compound	symmetry	system	theory	remark	electron effective mass m* [m_e]
Sc<sub>2</sub>GaN<sub>3</sub> (scandium gallium nitride)	Immm, #71	-	DFT (PBE)	-	0.39
PdBrCl	Cc, #9	1 + 1 superlattice	DFT (PBE)	-	0.68
Sn₂Ge₂SSeTe₂	Pm, No. 6	4 + 4 superlattice	GLLB-SC	-	0.26
InAlAsP	Pmm2	-	DFT (LDA)	-	0.07
AlBN<sub>2</sub>	P3m1, #156	-	WC	-	0.49
fluorite ceric oxide	-	-	DFT (PBEsol)	doubtful	3.31
Bi2ScFeO6	R3	1 + 1 superlattice	DFT (r2SCAN)	doubtful	4.00
Al<sub>4</sub>GaInP<sub>2</sub>As<sub>4</sub>	Pmm2, #25	2 + 2 superlattice	DFT (LDA)	-	0.10
CsSnIClBr	Pmmm	1 + 1 superlattice	MS2	-	0.07
yttrium orthoscandate	P3m1, #156	1 + 1 superlattice	DFT (PBE)	-	0.98
TaBiPbSrO<sub>6</sub>	Amm2, #38	2 + 2 superlattice	DFT (r2SCAN)	doubtful	0.94
rock-salt strontium monoselenide	Fm-3m, #225	-	r²SCAN+D3(BJ)	-	0.39
PbTiN<sub>2</sub> (lead titanium nitride)	Ima2, #46	-	DFT (r2SCAN)	doubtful: the k-points may have missed a band edge, or a crossing of bands	0.48
M-type LuTaO4	C2/c	-	SCAN	doubtful	1.72
HgAlGaS4	I-4	1 + 1 superlattice	DFT (PBEsol)	-	0.21
Ga<sub>4</sub>P<sub>2</sub>AsSb	I-4, #82	-	DFT (PBEsol)	-	0.07